DFT results

| Compound | Space group | System | Method | Remark | Result |
|---|---|---|---|---|---|
| gas-phase dissociative electron attachment e⁻ + PMe2(NiPr2) → PMe2 + NiPr2⁻ | - | - | ωB97M-V//ωB97X-D3(BJ) | not checked against measurements | thermodynamic threshold energy at 0 K 2.24 eV |
| pair of (001) TiN electrodes separated by amorphous HfO2 and amorphous SiO2 (stack enriched in O by 1.7 atoms/nm²) | - | interstitial H (3.2 Å into the electrode from the electrode's outer plane against the amorphous HfO2; nearest its centre are H at 0.0 Å, Ti at 1.8 Å and Ti at 1.8 Å) in a stack | PBEsol on r2SCAN geometries | atoms' shifts narrowly missed their lab check; one small model of the interface; the stack has a lower, rebuilt form | defect-induced Ti 2p core-level binding energy shift (initial-state approximation, mean of 3 atoms at 1.8 Å from the defect centre) -0.04 eV; defect-induced Ti 2p BE shift in the initial-state approximation (one atom, 1.9 Å from the defect center) 0.02 eV; defect-induced N 1s core-level binding energy shift (initial-state approximation, mean of 3 atoms at 2.0 Å from the defect centre, lower-valued of 2 groups there) -0.03 eV; defect-induced ΔE_B(N 1s) (initial state, one atom 2.0 Å from the defect center, higher of 2 distinct values there) 0.02 eV; defect-induced N 1s BE shift in the initial-state approximation (one atom, 3.4 Å from the defect center) -0.03 eV; defect-induced N 1s core-level binding energy shift (initial-state approximation, mean of 5 atoms at 3.5 Å from the defect centre) -0.03 eV |
| rutile TiO2 | P42/mnm | rhenium replacing titanium, overall spin moment 2 μB when the defect charge is +1, 3 μB when it is 0, metastable arrangement when it is +1 | r2SCAN | depends on the cell's size; such barriers missed their lab check, and real ones can be far lower | classical electron trapping barrier from configuration-coordinate potential energy curves, defect charge +1 before capture 0.00 eV; nonradiative electron capture barrier in the Marcus approximation, charge state +1 before capture 0.00 eV |
| ordered Hf0.5Zr0.5O2 | Pc | defect pair of lanthanum replacing zirconium and fluorine replacing oxygen, ferroelectric orthorhombic phase with alternating (001) planes of Hf and Zr, q = -1, S = 1/2, at the O site neighboring 1 Hf and 2 Zr at 2.11 Å on average, near-C1 symmetry | DD-PBE0 on HSE06 geometries | this charge is never the stable one | total spin-up minus spin-down population of the F atoms 0.02 electrons; total spin-up minus spin-down population of the Hf atoms 0.10 electrons; total spin-up minus spin-down population of the La atoms 0.00 electrons; total spin-up minus spin-down population of the O atoms 0.28 electrons; total spin-up minus spin-down population of the Zr atoms 0.59 electrons |
| a-In–Ga–Zn–O with cation ratio In:Ga:Zn = 2:1:1 | - | O atom (bonded to 1 In and 3 Zn; 3.33 Å from the defect) at interstitial H (charge +1; as a hydroxyl; nearest metals Zn at 2.5 Å, In at 2.6 Å, Zn at 2.7 Å, Ga at 2.9 Å and Zn at 2.9 Å) | r2SCAN | such values missed their lab check; a learned potential made the glass; includes a lasting rearrangement of the glass | ¹⁷O quadrupolar coupling constant C_Q -1.25 MHz; asymmetry η_Q of the quadrupole coupling tensor 0.22 |
| amorphous InGaZnO4 with a surface OH density of 6.9 nm⁻² | - | band of the bend of OH bonded to Ga and In (the highest in wavenumber of 4 such; one mode per cell) at the reacting site before the step O-H* + O-AlCl2* → (O)2AlCl* + HCl (earlier: AlCl3 monomer binds at O-H and loses Cl as HCl), cell area 1.2 nm² | rev-vdW-DF2 | not checked against measurements; one small patch, and a learned potential made the glass; other bonds also changed, which the equation doesn't show | absolute IR intensity A per cell (E-field perpendicular to the surface) 3.5 km/mol |
| interstitial H near the Ge(001)/Al2O3 interface | - | 4.6 Å into the amorphous Al2O3 from interface 1, the upper (001) face of Ge against Al2O3, bonded to 1 O at charge +1, bonded to 2 Al at charge -1 | HSE06 | one site in one model | net spin magnetic moment in charge state +1 0.00 μ_B; nearest-neighbour distance of the H atom (H–O), q = +1 0.969 Å; intrinsic atomic orbital (IAO) partial charge of H in charge state +1 0.39 e |
| N replacing O, plus added F, near the interface of an amorphous HfO2 layer on amorphous In2O3 | - | a-In2O3 side of interface 1, d = 0.6 Å | HSE06 | one site in one model; its depth differs with its charge | net spin magnetic moment in charge state +1 1 μ_B; largest atomic Hirshfeld spin population, on N, charge state +1 0.55 μ_B |